| compound | case | functional | remark | result |
|---|---|---|---|---|
| F⁻-mediated splitting of GeH(OH)2-SiH3 (SiGe model cluster) at its Ge–Si bond under aqueous conditions | plus 3 explicit H2O, etchant conc. 1 M, proceeding associatively | ωB97M-V/C-PCM//B3LYP-D4 | this method missed its lab check | G_rel of the reactant complex (RC) at 25 °C, with the infinitely separated reactants set to zero 18.6 kJ mol⁻¹; Gibbs free energy of the first transition state (Ge-F bond formation) relative to the separated reactants at 25 °C 37.1 kJ mol⁻¹; G(first intermediate, adduct) − G(separated reactants) at 25 °C 24.2 kJ mol⁻¹; ΔG_TS2 relative to the free reactants (Ge-Si breaking, T = 25 °C) 119.0 kJ mol⁻¹; Gibbs energy of the 2nd intermediate with respect to the infinitely separated reactants at 25 °C (bond ruptured, new group attached to the centre) 113.7 kJ mol⁻¹; free energy of the H-transfer transition state TS3 relative to the isolated reactants at 25 °C 121.0 kJ mol⁻¹ |
| wurtzite AlN with B on 8.33% of the cation sites | (0001) film at -1% biaxial strain, one quasi-random Al44B4N48 cell | DFT-LDA | the same calculation in r2SCAN+rVV10 missed its lab check | electromechanical coupling coefficient k_t² 4.9 % |